DFT results

Compound  System  Theory  Remark  Quadrupole coupling C_Q of ¹⁷O [MHz]  Field-gradient asymmetry η
amorphous InGaZnO4 generated with a cooling rate of 270 K/ps  O atom (of a hydroxyl; neighbours Zn at 2.03 Å (which has 4 O), Zn at 2.07 Å (4 O), In at 2.33 Å (6 O); H at 0.965 Å; 0.97 Å from the defect) at interstitial H (charge +1; as a hydroxyl; nearest metals Zn at 2.6 Å, Zn at 2.6 Å, Zn at 2.7 Å, In at 2.9 Å and Ga at 3.1 Å)  LAK on r2SCAN geometries  such values missed their lab check; a learned potential made the glass  -7.21  0.34